Computed values

Compound & Case & Functional & Remark & Result \\
\hline
clean Ru(0001) & reaction Hf(MeCp)2Me2 → Hf(MeCp)2Me* + Me* (Hf(MeCp)2Me2 = dimethylbis(methylcyclopentadienyl)hafnium), 1.57 nm² supercell & r2SCAN+rVV10 & not checked against measurements; other bonds change too & reaction energy from the separated reactants to the adsorbed products, with the surface annealed -4.34 eV \\
Si(100)-(2×1), with one H on each dimer atom, carrying the product of Mo(cht)(CO)3 → Mo(cht)(CO)2* + CO & reaction Mo(cht)(CO)2* + H2 → MoH(CO)2(cht·H)* (and then MoC9H10O2 leaves to the gas), 1.18 nm² supercell & HSE06-D3(BJ)//r2SCAN+rVV10 & not checked against measurements & activation barrier relative to the adsorbed state 1.25 eV; TS energy relative to separated reactants 1.18 eV; reaction energy to the adsorbed products, relative to the separated reactants 0.50 eV; reaction energy from the separated reactants to the separated products 1.15 eV; E_des of the gaseous product 0.65 eV \\
amorphous HfO2 film surface with an areal OH density of 6.7/nm² & (cyclopentadienyl)tris(dimethylamido)zirconium adsorbed on a full inhibitor layer of butanethiol (bound by BuSH + OH* → C4H9S* + H2O; 3.3 per nm²), less one molecule per cell,, 1.19 nm² supercell & ωB97M-V//r2SCAN+rVV10 & not checked against measurements; one patch of a glass that a learned potential made & energy change on adsorption of the intact molecule (negative if bound) -1.13 eV \\
clean W(110) & HfCl4 adsorbed on a full inhibitor layer of benzoic acid (bound by PhCOOH → C7H5O2* + ½ H2; 2.0 per nm²), 1.48 nm² supercell & transition-state theory on rev-vdW-DF2//r2SCAN+rVV10 & not checked against measurements; the inhibitors move aside, over an unknown barrier; with estimated vibrations & Arrhenius activation energy for molecular desorption (250 °C) 0.62 eV; log10 of the molecular desorption rate constant in s⁻¹ at 150 °C 10.9; log10 of the molecular desorption rate constant in s⁻¹ at 250 °C 12.3 \\
Mo native oxide, modeled as a-MoO3 with 4.1 OH/nm² & reaction Ru(EtCp)2 → C14H17Ru* + H* (by C-H scission; Ru(EtCp)2 = bis(ethylcyclopentadienyl)ruthenium) at a full inhibitor layer of butylphosphonic acid (bound by BuPO3H2 + OH* → PC4H10O3* + H2O; 3.4 per nm²), 1.46 nm² supercell & rev-vdW-DF2//r2SCAN+rVV10 & not checked against measurements; a structure isn't fully relaxed; from a constrained structure, not a true saddle; one patch of a glass that a learned potential made & TS energy relative to separated reactants 1.89 eV; activation barrier relative to the adsorbed state 2.60 eV; E_TS(inhibited) − E_TS(uninhibited), each at its best site 1.63 eV \\
bare Cu(111) & reaction HfCp(NMe2)3 → C11H22HfN3* + H* (by C-H scission; HfCp(NMe2)3 = (cyclopentadienyl)tris(dimethylamido)hafnium) at a full inhibitor layer of (dimethylamino)dimethyl(octyl)silane (bound by SiMe2(nOct)(NMe2) → SiC12H28N* + ½ H2; 1.3 per nm²), less one molecule per cell,, 1.48 nm² cell, gas at 10 Pa & transition-state theory on r2SCAN+rVV10 & not checked against measurements; assumes that the H is carried off; with estimated vibrations & log10(r_net / s⁻¹) per site at 150 °C, competing reactions neglected 4.1; log10(r_net / s⁻¹) per site at 250 °C, competing reactions neglected 4.0; log10(r_net / s⁻¹) per site at 350 °C, competing reactions neglected 3.7 \\
amorphous Al2O3 film surface with an areal OH density of 7.2/nm² & reaction O-[C4H12NSi]* + WF6 → O-WF5* + [C4H12NSi]F at a full inhibitor layer of bis(dimethylamino)dimethylsilane (bound by SiMe2(NMe2)2 + H* → SiC4H12N* + C2H7N; 1.8 per nm²), surface cell area 1.11 nm², p = 10 Pa & transition-state theory on optB88-vdW//r2SCAN+rVV10 & not checked against measurements; an unconfirmed saddle; one patch of a glass that a learned potential made; the slab has a lower form; with estimated vibrations & log10(r_net / s⁻¹) per site at 400 °C, competing reactions neglected -7.8; log10(r_net / s⁻¹) per site at 550 °C, competing reactions neglected -6.5 \\
TiN(111), with a full layer of O in the places of the next N, and H on one O in three, carrying the product of O-H* + MoCp2H2 → O-MoH(C5H5)2* + H2 & reaction MoH(C5H5)2* + H2 → MoH2(C5H5)2* + H* (with that H on an atom that held the fragment), surface cell area 0.93 nm², p = 10 Pa & transition-state theory on optB88-vdW//r2SCAN+rVV10 & not checked against measurements; a structure isn't fully relaxed; the precursor's own reaction is doubtful; the reference surface relaxed to a lower form & Arrhenius E_a of the reaction from the adsorbed state at 250 °C 1.01 eV; base-10 logarithm of the unimolecular rate constant from the adsorbed state in s⁻¹ at 250 °C 1.4; log10 of the fraction of impinging molecules that react at 250 °C -11.5 \\